Calculated properties

rhombohedral HfMg2Ni9 (R-3m) by r2SCAN => ⟨q_Bader⟩(Mg) 1.60 e, ⟨q_Bader⟩(Hf) 1.79 e, ⟨q_Bader⟩(Ni) -0.55 e
orthorhombic Ni5Sc6 (Immm) by r2SCAN => ⟨q_Bader⟩(Sc) 1.42 e, ⟨q_Bader⟩(Ni) -1.71 e
tetragonal Bi2P2Pd7Sn (I4/mmm) by r2SCAN => ⟨q_Bader⟩(Pd) -0.25 e, ⟨q_Bader⟩(Sn) 0.80 e, ⟨q_Bader⟩(Bi) 0.44 e, ⟨q_Bader⟩(P) 0.04 e
monoclinic AuSr (P21/m) by r2SCAN => ⟨q_Bader⟩(Sr) 1.35 e, ⟨q_Bader⟩(Au) -1.35 e
orthorhombic NiSr4 (Cmce) by r²SCAN+rVV10 => ⟨q_Bader⟩(Sr) 0.65 e, ⟨q_Bader⟩(Ni) -2.58 e
cubic H6MgRb2Sr (Fm-3m) by r2SCAN => ⟨q_Bader⟩(Rb) 0.79 e, ⟨q_Bader⟩(Sr) 1.50 e, ⟨q_Bader⟩(Mg) 1.67 e, ⟨q_Bader⟩(H) -0.79 e
rhombohedral Ag4Al2CaMg (R-3m) by r2SCAN => ⟨q_Bader⟩(Ca) 1.39 e, ⟨q_Bader⟩(Mg) 1.60 e, ⟨q_Bader⟩(Ag) -1.11 e, ⟨q_Bader⟩(Al) 0.73 e
Pd8BiTe2 (C2/m) by r2SCAN => ⟨q_Bader⟩(Pd) -0.15 e, ⟨q_Bader⟩(Bi) 0.66 e, ⟨q_Bader⟩(Te) 0.28 e
Nb12MoSn3 (Pmmm) by r2SCAN => ⟨q_Bader⟩(Nb) 0.33 e, ⟨q_Bader⟩(Mo) -0.89 e, ⟨q_Bader⟩(Sn) -1.01 e
Pt3Sn2Ge2 (C2/m) by r2SCAN => ⟨q_Bader⟩(Pt) -0.87 e, ⟨q_Bader⟩(Sn) 0.72 e, ⟨q_Bader⟩(Ge) 0.59 e
YZrSn (P4/nmm) by r2SCAN => ⟨q_Bader⟩(Y) 1.58 e, ⟨q_Bader⟩(Zr) 0.52 e, ⟨q_Bader⟩(Sn) -2.09 e
tetragonal CaF6LiTl (P42nm) by r2SCAN => ⟨q_Bader⟩(Li) 0.93 e, ⟨q_Bader⟩(Tl) 1.94 e, ⟨q_Bader⟩(Ca) 1.69 e, ⟨q_Bader⟩(F) -0.76 e
monoclinic Ba3P4Si2 (C2/c) by r²SCAN+rVV10 => ⟨q_Bader⟩(Ba) 1.37 e, ⟨q_Bader⟩(Si) 1.42 e, ⟨q_Bader⟩(P) -1.74 e
orthorhombic Ga3ScZn2 (Cmmm) by r2SCAN => ⟨q_Bader⟩(Sc) 1.41 e, ⟨q_Bader⟩(Zn) -0.11 e, ⟨q_Bader⟩(Ga) -0.40 e
MgW2Rh9 (P4/mmm) by r2SCAN => ⟨q_Bader⟩(Mg) 1.61 e, ⟨q_Bader⟩(W) 1.15 e, ⟨q_Bader⟩(Rh) -0.43 e
orthorhombic BaS4Sn2 (Pnma) by r²SCAN+rVV10 => ⟨q_Bader⟩(Ba) 1.54 e, ⟨q_Bader⟩(Sn) 1.37 e, ⟨q_Bader⟩(S) -1.07 e
orthorhombic CaCu3O4 (Cmmm) by r²SCAN+U => ⟨q_Bader⟩(Ca) 1.60 e, ⟨q_Bader⟩(Cu) 1.10 e, ⟨q_Bader⟩(O) -1.22 e
BaLaPd2In4 (Amm2) by r2SCAN => ⟨q_Bader⟩(Ba) 1.16 e, ⟨q_Bader⟩(La) 1.45 e, ⟨q_Bader⟩(Pd) -1.05 e, ⟨q_Bader⟩(In) -0.13 e
TiNbMn4 (R3m) by r2SCAN => ⟨q_Bader⟩(Ti) 1.28 e, ⟨q_Bader⟩(Nb) 0.65 e, ⟨q_Bader⟩(Mn) -0.48 e
SrMg4Zn (Pmma) by r2SCAN => ⟨q_Bader⟩(Sr) 1.24 e, ⟨q_Bader⟩(Mg) 0.60 e, ⟨q_Bader⟩(Zn) -3.65 e
orthorhombic Cs3LiO7P2 (C2221) by r2SCAN => ⟨q_Bader⟩(Cs) 0.88 e, ⟨q_Bader⟩(Li) 0.91 e, ⟨q_Bader⟩(P) 3.84 e, ⟨q_Bader⟩(O) -1.61 e
Mg2PdIn2 (I41/amd) by r2SCAN => ⟨q_Bader⟩(Mg) 1.47 e, ⟨q_Bader⟩(Pd) -1.61 e, ⟨q_Bader⟩(In) -0.66 e
rhombohedral Cu2InRuSc4 (R-3m) by r2SCAN => ⟨q_Bader⟩(Sc) 1.47 e, ⟨q_Bader⟩(Ru) -2.23 e, ⟨q_Bader⟩(Cu) -1.14 e, ⟨q_Bader⟩(In) -1.35 e
monoclinic Ca3CuGe3 (C2/m) by r2SCAN => ⟨q_Bader⟩(Ca) 1.36 e, ⟨q_Bader⟩(Cu) -0.39 e, ⟨q_Bader⟩(Ge) -1.23 e